Calculated properties

the learned potential PET-MAD (on structures that it relaxed and DFT didn't) predicts that Na2HfF6 (Fddd) (ion: Na, by: vacancy) has a Na vacancy migration barrier from a machine-learned potential of 0.15 eV and a MLIP migration energy for three-dimensional vacancy-mediated Na diffusion of 0.29 eV.